Calculated properties

DFT (r2SCAN) gives CeBi2Cu2O4S2 (space group I4/mmm) a mean atoms-in-molecules (AIM) basin volume for Ce of 15.3 Å^3, a mean atoms-in-molecules (AIM) basin volume for Bi of 18.7 Å^3, a mean atoms-in-molecules (AIM) basin volume for Cu of 12.2 Å^3, a mean atoms-in-molecules (AIM) basin volume for O of 12.6 Å^3 and a mean atoms-in-molecules (AIM) basin volume for S of 22.2 Å^3. r2SCAN+rVV10 predicts that Ba7LaRh3 (space group R3m, rhombohedral) has a mean atoms-in-molecules (AIM) basin volume for Ba of 44.9 Å^3, a mean atoms-in-molecules (AIM) basin volume for La of 41.8 Å^3 and a mean atoms-in-molecules (AIM) basin volume for Rh of 39.3 Å^3. DFT (r2SCAN) gives Hf2Mn (space group Fd-3m, cubic) a mean atoms-in-molecules (AIM) basin volume for Hf of 18.7 Å^3 and a mean atoms-in-molecules (AIM) basin volume for Mn of 20.1 Å^3. DFT (r2SCAN) gives Zr3Zn5 (space group Cmmm, orthorhombic) a mean atoms-in-molecules (AIM) basin volume for Zr of 16.0 Å^3 and a mean atoms-in-molecules (AIM) basin volume for Zn of 18.2 Å^3. r2SCAN+rVV10 gives C12H17Cl2N2O3Re (space group P1) a mean atoms-in-molecules (AIM) basin volume for N of 10.5 Å^3, a mean atoms-in-molecules (AIM) basin volume for H of 6.3 Å^3, a mean atoms-in-molecules (AIM) basin volume for Re of 12.0 Å^3, a mean atoms-in-molecules (AIM) basin volume for C of 8.9 Å^3, a mean atoms-in-molecules (AIM) basin volume for O of 16.8 Å^3 and a mean atoms-in-molecules (AIM) basin volume for Cl of 30.7 Å^3. DFT (r2SCAN) gives Ti2Ir2PdCuAl2 (space group P-4m2, tetragonal) a mean atoms-in-molecules (AIM) basin volume for Ti of 9.1 Å^3, a mean atoms-in-molecules (AIM) basin volume for Ir of 25.6 Å^3, a mean atoms-in-molecules (AIM) basin volume for Pd of 18.3 Å^3, a mean atoms-in-molecules (AIM) basin volume for Cu of 14.1 Å^3 and a mean atoms-in-molecules (AIM) basin volume for Al of 6.1 Å^3. r2SCAN+rVV10 gives Sr2RhGa (space group R3m, rhombohedral) a mean atoms-in-molecules (AIM) basin volume for Sr of 36.3 Å^3, a mean atoms-in-molecules (AIM) basin volume for Rh of 33.5 Å^3 and a mean atoms-in-molecules (AIM) basin volume for Ga of 23.5 Å^3. DFT (r2SCAN) predicts that Sc5Te (space group Cm, monoclinic) has a mean atoms-in-molecules (AIM) basin volume for Sc of 20.2 Å^3 and a mean atoms-in-molecules (AIM) basin volume for Te of 36.5 Å^3. r2SCAN+U predicts that K2NaNiF6 (space group I4/mmm, tetragonal) has a mean atoms-in-molecules (AIM) basin volume for K of 18.3 Å^3, a mean atoms-in-molecules (AIM) basin volume for Na of 7.3 Å^3, a mean atoms-in-molecules (AIM) basin volume for Ni of 6.9 Å^3 and a mean atoms-in-molecules (AIM) basin volume for F of 14.1 Å^3. DFT (r2SCAN) gives perovskite holmium scandium oxide a mean atoms-in-molecules (AIM) basin volume for Ho of 13.1 Å^3, a mean atoms-in-molecules (AIM) basin volume for Sc of 8.1 Å^3 and a mean atoms-in-molecules (AIM) basin volume for O of 13.1 Å^3. DFT (r2SCAN) predicts that La6TaO12 (space group R-3) has a mean atoms-in-molecules (AIM) basin volume for La of 18.7 Å^3, a mean atoms-in-molecules (AIM) basin volume for Ta of 9.4 Å^3 and a mean atoms-in-molecules (AIM) basin volume for O of 15.3 Å^3. DFT (r2SCAN) predicts that zinc tetraphosphide (space group P41212, tetragonal) has a mean atoms-in-molecules (AIM) basin volume for Zn of 12.9 Å^3 and a mean atoms-in-molecules (AIM) basin volume for P of 19.7 Å^3.